Calculated properties

| Crystal | Space group | Functional | Result |
|---|---|---|---|
| rhombohedral Sr₃LaAl₈ | R3m, rhombohedral | r²SCAN | incompressibility 56 GPa |
| rhombohedral Rb₂Sr₃Si₄Te₄O₂₄ | R3̄, rhombohedral | r2SCAN+rVV10 | modulus of rigidity (G) 59 GPa; Young modulus 150 GPa |